Calculated properties

1. Ni2CuIn4 (R-3m): AM05 density of states within about 0.2 eV of the Fermi level 0.532 states/eV per atom